* STeTi [P3m1, No. 156], two-dimensional crystal, N = 3 layers: r²SCAN+D3(BJ) (remark: doubtful) workfunction 5.17 eV
* AsNb3P3Ta [Cm, No. 8], (0 1 0) face, 5.0 Å thick layer: optB88-vdW workfunction 4.61 eV
* Cu, (0 0 1) face, 10.7 Å thick layer: PBE workfunction 4.17 eV [experiment: work function 4.6 eV (single crystal, (001) face)]
* 6R-CaSi2 [R-3m], (11-20) surface, 3.8 Å film: PBEsol workfunction 3.64 eV